First-principles data

| formula | space group | case | method | remark | top optical phonon [cm-1] |
|---|---|---|---|---|---|
| VTi3C2N2 | No. 65 | - | GFN1-xTB (tight binding) | without LO-TO splitting | 590 |
| RuCaO4 | No. 88 | +0.5% biaxial strain parallel to (001) | MACE-MPA-0 (machine-learned potential) | without LO-TO splitting | 761 |
| ordered YGa0.5Al0.5 | No. 123 | - | HSE12s | without LO-TO splitting | 230 |
| rubidium hafnium chloride | No. 164 | at the lattice parameters of Rb2TiCl6 | DFT-r2SCAN | without LO-TO splitting | 342 |
| ZnP2 | Pna21 | - | AM05 | without LO-TO splitting | 470 |
| ordered GaTe0.75Se0.25 | No. 6 | applied [100]–[010] shear of +4.5% | rVV10 | without LO-TO splitting | 267 |
| SnGe3SeTe3 | Pm | -0.5% biaxial strain in the (001) plane | r2SCAN+rVV10 | without LO-TO splitting | 214 |
| CsNa2BiBr6 | R3 | - | DFT-r2SCAN | without LO-TO splitting | 168 |
| MnYSi | No. 129 | - | r2SCAN+D3(BJ) | without LO-TO splitting | 358 |
| strontium aluminum niobate | No. 225 | - | DFT-PBEsol | without LO-TO splitting | 839 |
| In6N5As | No. 157 | - | PET-OMat-S (machine-learned potential) | without LO-TO splitting | 533 |
| NaCuHgSiS4 | I-4 | - | DFT-r2SCAN | without LO-TO splitting | 504 |
| PbTi8Ge3 | No. 44 | P = 2.5 GPa | PET-MAD-S 1.6 (machine-learned potential) | without LO-TO splitting | 310 |
| TaVCSe2 | No. 156 | - | r2SCAN+D3(BJ) | without LO-TO splitting | 589 |
| Zn4MgTe4S | No. 82 | - | DFT-HSE06 | without LO-TO splitting | 275 |
| GaZnHfMg | No. 47 | - | PET-OMat-S (machine-learned potential) | without LO-TO splitting | 283 |